| compound | system | functional | result |
|---|---|---|---|
| wurtzite GaN with 33.3% Sc on the cation sublattice | (0001) film at -3% biaxial strain, one quasi-random Ga32Sc16N48 cell | r2SCAN+rVV10 | effective coordination number of Ga 4.0; mean bond length at Ga sites 1.938 angstrom; effective coordination number of Sc 4.0; mean bond length at Sc sites 2.053 angstrom; effective coordination number of N 3.9; mean bond length at N sites 1.968 angstrom |
| zinc- and niobium-codoped wurtzite GaN, with 33.3% and 16.7% of cation sites occupied, respectively | stress-free, one quasi-random Ga24Zn16Nb8N48 cell | r2SCAN+rVV10 | effective coordination number of Ga 3.9; mean bond length at Ga sites 1.947 angstrom; effective coordination number of Nb 3.9; mean bond length at Nb sites 1.952 angstrom; effective coordination number of Zn 3.8; mean bond length at Zn sites 2.018 angstrom |